Calculated properties

Q: What does PBEsol give for the band of the Hf-O stretch of OH bonded to Hf (the highest in wavenumber of 3 such; one mode per cell) at the reacting site after the step O-Hf(C5H5)(OH)2* + H2O → O-Hf(OH)3* + CpH (earlier: HfCp(NMe2)3 binds at O-H and loses NMe2 as HNMe2, then H2O replaces the grafted group's NMe2 with OH, releasing HNMe2 (twice)) on α-cristobalite SiO2(101) with 4.9 single silanols per nm² (1.6 nm² cell) (remark: such values missed their lab check in r2SCAN+rVV10; the product may have lower forms; less sure, as it couples to atoms that were held)?
A: The harmonic vibrational frequency is 699 cm^-1.

Task: estimate the PBEsol result for the band of the Ir-C stretch of CH2 bonded to C and Ir (one mode per cell) at the reacting site after the step ZnEt2 → ZnEt* + Et* on uncovered (111) face of iridium (1.0 nm² cell) (remark: such values missed their lab check in r2SCAN+rVV10; the product may have lower forms).
Answer: harmonic vibrational frequency 480 cm^-1

Q: What does rev-vdW-DF2 give for the band of the antisymmetric N-C stretch of CH3 bonded to N (mixed with the rock of CH3 bonded to N; one mode per cell) at the reacting site after the step SiMe3(NMe2) → SiMe3* + NMe2* on bare Mo(110) (1.1 nm² cell) (remark: such values missed their lab check in r2SCAN+rVV10; the product may have lower forms)?
A: The harmonic vibrational frequency is 1080 cm^-1.

Q: What does r²SCAN+rVV10 give for the band of the O-H stretch of OH bonded to Ga and In (one mode per cell) at the reacting site after the step O-H* + O-AlCl2* → (O)2AlCl* + HCl (earlier: AlCl3 monomer binds at O-H and loses Cl as HCl) on OH-terminated amorphous InGaZnO4 (6.9 OH nm⁻²) (1.2 nm² cell) (remark: such values missed their lab check in r2SCAN+rVV10; one small patch, and a learned potential made the glass; other bonds also changed, which the equation doesn't show; the product may have lower forms)?
A: The harmonic vibrational frequency is 3805 cm^-1, the anharmonicity-corrected wavenumber (Morse model) is 3618 cm^-1 and the harmonic frequency of the deuterated isotopologue (D replacing H) is 2771 cm^-1.

Task: estimate the r²SCAN+rVV10 result for a gain peak (mostly the O-H stretch of hydrogen-bonded OH bonded to two Al; the higher in wavenumber of 2 such) in the infrared difference spectrum (after less before, reacting groups only, field normal to the surface, 20 cm-1 line width) of the step O-H* + SiCl4 → O-SiCl3* + HCl on surface-hydroxylated α-Al2O3(0001) with bridge-bonded OH at an areal density of 15.3 nm⁻² (1.4 nm² cell) (remark: such values missed their lab check in r2SCAN+rVV10; the product may have lower forms).
Answer: harmonic vibrational frequency 3825 cm^-1

Q: What does PBEsol give for the band of the symmetric W-F stretch of F bonded to Ru and W (one mode per cell) at the reacting site after the step WF6 → WF5* + F* on Ru(0001), with a quarter layer of O in hcp hollows (2×2) (1.0 nm² cell) (remark: such values missed their lab check in r2SCAN+rVV10; the product may have lower forms)?
A: The harmonic vibrational frequency is 515 cm^-1.

Q: What does rev-vdW-DF2 give for the band of the umbrella of CH3 bonded to N (mixed with the antisymmetric deformation of CH3 bonded to N; 6 modes per cell) at the reacting site after the step HfCp(NMe2)3 → Hf(C5H5)(NMe2)2* + NMe2* on bare buckled-dimer Si(100)-p(2×2) surface (1.2 nm² cell) (remark: the product may have lower forms)?
A: The intensity-weighted band center in the harmonic approximation is 1375 cm^-1.

Task: estimate the PBEsol result for the O_i-C_Ge complex in Ge (at the measured lattice, charge 0, Cs symmetry, local vibrational mode: the 2nd highest of 5).
Answer: harmonic wavenumber for a supercell of 64 lattice sites with single-k-point sampling 602 cm^-1

Task: estimate the PBEsol at r²SCAN's lattice result for the Y_Zr-C_O complex in baddeleyite (ZrO2) (charge 0, at a 3-fold site of O, C1 symmetry, local vibrational mode: the only one, mainly a stretch of O-C) (remark: its lab check passed, but had no case like this).
Answer: harmonic frequency 931 cm^-1

Task: estimate the rev-vdW-DF2 result for the band of the scissor of NH2 bonded to Hf and Si (one mode per cell) at the reacting site before the step N-Hf(NH2)(NMe2)2* + NH3 → N-Hf(NH2)2(NMe2)* + HNMe2 (earlier: Hf(NMe2)4 binds at N-H and loses NMe2 as HNMe2, then NH3 replaces the grafted group's NMe2 with NH2, releasing HNMe2) on (0001) face of beta-Si3N4 carrying 6.0 NH2 sites and 6.0 NH sites per nm² (1.5 nm² cell) (remark: such values missed their lab check in r2SCAN+rVV10).
Answer: harmonic vibrational frequency 1535 cm^-1

Q: What does r²SCAN+rVV10 give for a loss peak (mostly the O-H stretch of OH bonded to Hf) in the infrared difference spectrum (after less before, reacting groups only, field normal to the surface, 20 cm-1 line width) of the step O-H* + MoF6 → O-MoF5* + HF on hydroxylated monoclinic HfO2(-111), with 2.3 terminal OH and 2.3 bridging OH per nm² (1.3 nm² cell) (remark: such values missed their lab check in r2SCAN+rVV10; other bonds also changed, which the equation doesn't show; the product may have lower forms)?
A: The harmonic vibrational frequency is 3808 cm^-1.

Task: estimate the r²SCAN result for Hf on Ge's site next to P on Ge's site in α-quartz GeO2 [P3121] (charge +1, C1 symmetry, local vibrational mode: the 5th highest of 9, in a phonon gap) (remark: its lab check passed, but had no case like this).
Answer: harmonic frequency 671 cm^-1

Task: estimate the r²SCAN result for the V_As-Si_Ga complex in gallium arsenide (GaAs) (charge 0, Cs symmetry, local vibrational mode: the 3rd highest of 3) (remark: may lie within the host's longitudinal optical band).
Answer: harmonic frequency 290 cm^-1 and harmonic wavenumber for a supercell of 64 lattice sites with single-k-point sampling 295 cm^-1

Task: estimate the r²SCAN+rVV10 result for a gain peak (mostly the rock of CH3 bonded to N) in the infrared difference spectrum (after less before, reacting groups only, field normal to the surface, 20 cm-1 line width) of the step SiMe3(NMe2) → SiMe3* + NMe2* on bare Cu(100) (1.0 nm² cell) (remark: such values missed their lab check in r2SCAN+rVV10; the product may have lower forms).
Answer: harmonic vibrational frequency 1208 cm^-1

Q: What does r²SCAN give for the N_i-Si_Al complex in aluminum nitride (AlN) (charge +1, Cs symmetry, local vibrational mode: the highest of 2, mainly a stretch of N-N)?
A: The harmonic frequency is 1343 cm^-1, the harmonic wavenumber after ¹⁴N → ¹⁵N isotopic substitution at the defect N atom is 1316 cm^-1, the ω_harm (defect ²⁸Si → ³⁰Si) is 1342 cm^-1 and the ω_harm (¹⁴N → ¹⁵N at an N 1.36 Å from the defect N) is 1327 cm^-1.

Task: estimate the HSE06 at r²SCAN's lattice result for the Mg_In-Be_In complex in indium phosphide (InP) (charge 0, Cs symmetry, local vibrational mode: the 2nd highest of 11 found about its light atoms) (remark: the defect has a further local mode, which wasn't calculated; further local modes may be missing).
Answer: harmonic wavenumber for a supercell of 64 lattice sites with single-k-point sampling 540 cm^-1